2H-SnS2 in P-3m1, Sn on S's site | r2SCAN+rVV10 with HSE06 band edges (remark: further charges may be stable) | emission linewidth at 300 K for hole capture by the +2 charge state: 0.40 eV
monoclinic HfO2 in P21/c, Nb on Hf's site next to S on O's site | r2SCAN (remark: a level of Nb_Hf–S_O may be missing) | binding energy (isolated defects minus complex) for (Nb_Hf–S_O)^5+ from Nb_Hf^+ + S_O^4+: -0.64 eV | binding energy (isolated defects minus complex) for (Nb_Hf–S_O)^3+ from Nb_Hf^+ + S_O^2+: -0.29 eV | binding energy (isolated defects minus complex) for (Nb_Hf–S_O)^+ from Nb_Hf^+ + S_O^0: 0.23 eV | binding energy (isolated defects minus complex) for (Nb_Hf–S_O)^0 from Nb_Hf^0 + S_O^0: 0.35 eV | binding energy (isolated defects minus complex) for (Nb_Hf–S_O)^- from Nb_Hf^- + S_O^0: 0.58 eV
B2 NiAl in Pm-3m, dilute In solute | r2SCAN (remark: it replaces Al) | solution energy at the solubility limit: 0.71 eV | volume change: 7.3 Å³ per solute atom
Ca1 O3 Sr2 in P-3m1, substitutional Eu on the Ca site | r2SCAN with HSE06 band edges | emission linewidth at 300 K for hole capture by the 0 charge state: 0.60 eV
Cu2 O4 Y1 in I41/a, neutral vacant O site, O-rich conditions | r2SCAN | energy of formation with atoms fixed at their unrelaxed positions: 3.16 eV | change in net magnetic moment: 0.0 Bohr magnetons
I2 K2 O1 Rb2 in I4/mmm, vacant O site | HSE06 (remark: further charges may be stable) | (2+/+) charge transition level above the VBM: 0.53 eV | (2+/+) charge transition level below the CBM: 1.91 eV | (+/0) charge transition level above the VBM: 2.07 eV | (+/0) charge transition level below the CBM: 0.37 eV
Au2 Ba1 O16 S4 in C2/m, (100) surface, terminated by 2 O, with S2O2 beneath, from the bulk band edges | r2SCAN | ionization potential: 8.81 eV
P2 Pt1 Si3 in P1, (20-3) surface, SiP-terminated, with PtSi2P beneath, from the bulk band edges | r2SCAN | EA: 4.48 eV
Ba3 O13 V4 in C2/c, (20-1) surface, O-terminated, with O and VO3 beneath, from the bulk band edges | r2SCAN | ionization potential: 7.78 eV
C1 N1 Ta2 in P4/mmm | r2SCAN | DOS(EF) (with SOC): 0.36 per eV per atom | E_coh with spin-orbit coupling: 7.69 eV per atom
Au1 Sb1 Te1 in C2/c, (001) surface, Sb-terminated, with Au beneath | r2SCAN+rVV10 | out-of-plane displacement of outer antimony atoms (positive away from the slab centre): -0.29 angstrom
Co1 O10 P2 Ti2 in P21/c, (10-1) surface, O-terminated, with O, O, half a plane of P, O, O and Ti beneath | r2SCAN+U | magnetization integrated within the sphere around each topmost Co atom: 2.46 Bohr magnetons
Cd1 Ga4 Sb4 Se1 in R3m, substitutional Li on the Cd site, in the growth environment that most promotes this defect | r2SCAN+rVV10 with HSE06 band edges | E_f(q = 0, EF = E_VBM): 0.53 eV | E_f(q = -1, EF = E_VBM): 0.56 eV
Ag1 O4 Pd1 Rh1 in Imma, (001) surface, terminated by half a plane of Ag, with 2 O beneath, from the bulk band edges | r2SCAN | ionization potential: 4.76 eV
Ca1 O8 Te1 Zr2 in Cmmm, antisite Zr on the Ca sublattice, in the growth environment that most promotes this defect | r2SCAN with HSE06 band edges (remark: further charges may be stable) | formation energy with the Fermi level at midgap: 0.09 eV
zinc-blende GaSb, substitutional Sn on the Ga site | DD-RSH-CAM (remark: further charges may be stable) | (+/0) charge transition level above the VBM: 0.98 eV | (+/0) charge transition level below the CBM: 0.00 eV